hexagonal WMoS<sub>2</sub>Se<sub>2</sub> (#187), under biaxial strain of +1.5% in the (0001) plane
functional: r²SCAN+rVV10
V/N: 19.8 A^3/atom

monoclinic In<sub>3</sub>GaP<sub>2</sub>As<sub>2</sub> (#8), [010] axis strained uniaxially by -0.5%
functional: DFT (r2SCAN)
strain energy: 0.197 meV atom⁻¹
uniaxial stress (tension positive): -0.471 GPa

trigonal Mg<sub>4</sub>GeSiO<sub>8</sub> (#156)
functional: HSE06@PBE
calculated direct gap E<sub>g</sub>,dir: 5.913 eV

HfZrMo4 (F-43m)
functional: DFT-PBEsol
density: 10.23 g cm⁻³
nearest-neighbor distance averaged over all atoms: 2.809 Å
a-axis length: 7.514 Å
⟨d<sub>NN</sub>⟩ (Mo site, 6-fold coordination): 2.657 Å

NiCu4Al5 (C2/m)
functional: DFT-PBE
V/N: 13.9 A^3/atom

CdSnO2 (P4/nmm), at 4.5 GPa
functional: DFT-PBEsol
calculated band gap E<sub>g</sub>: 0.00 eV

trigonal Al<sub>3</sub>B<sub>3</sub>N<sub>5</sub>P (#156)
functional: DFT (LDA)
calculated band gap E<sub>g</sub>: 0.29 eV

A-type Y2O3 (P-3m1), -0.5% biaxial strain in the (0001) plane
functional: DFT-PBE
strain along the (0001) plane normal: 0.535 %

Na4SbNbAs4 (I222)
functional: MS2
calculated band gap E<sub>g</sub>: 1.29 eV

rhombohedral TlGaTe<sub>2</sub> (#166)
functional: PET-OMAD-S (machine-learned potential)
remark: without LO-TO splitting
highest phonon wavenumber at q = 0 (without LO–TO splitting): 150 cm^-1

tetragonal GeSi<sub>3</sub> (#115)
functional: PET-MAD-S 1.6 (machine-learned potential)
stiffness matrix element C44: 64.77 GPa
Poisson's ratio (Voigt–Reuss–Hill average): 0.240
theoretical Vickers hardness (H<sub>v</sub>, empirical model): 7.892 GPa
longitudinal sound speed in the polycrystalline material: 6.976 km s⁻¹
aggregate shear-wave velocity V<sub>S</sub>: 4.081 km s⁻¹
Debye temperature Θ<sub>D</sub> from the average sound velocity: 490.2 K

rhombohedral Sc<sub>2</sub>GaAlO<sub>6</sub> (#146), under biaxial strain of +3% in the (0001) plane
functional: DFT-PBEsol
a-axis length: 5.256 Å
c lattice constant: 13.43 Å
density: 4.383 g cm⁻³
nearest-neighbor distance averaged over all atoms: 1.979 Å
distance from aluminum to the closest atom in its first coordination shell: 1.929 Å
d<sub>max</sub> from Al to its first coordination shell: 2.009 Å